Computed values

r2SCAN+rVV10 on rev-vdW-DF2 geometries run on clean (-111) surface of monoclinic ZrO2, ordered monolayer of the carboxylic acid C7HF5O2 (R-COOH → RCOO* + H*, R = pentafluorophenyl, H* on a surface anion), 3.38 molecules per nm², 3 per cell (remark: not checked against measurements) finished: per-molecule reaction energy ΔEr (from the uncoated surface and gaseous reactant, ΔEr < 0 favorable) = -2.96 eV
rev-vdW-DF2 run on bare Ir(111) surface, ordered monolayer of the sulfonic acid C6H6O3S (R-SO3H → RSO3* + ½ H2, R = phenyl), 4.49 molecules per nm², 2 per cell (remark: not checked against measurements; a thicker slab probably binds a little more strongly) finished: per-molecule reaction energy ΔEr (from the uncoated surface and gaseous reactant, ΔEr < 0 favorable) = -1.17 eV, monolayer formation energy per unit area from the uncoated surface and the gas (negative if favourable) = -5.2 eV/nm²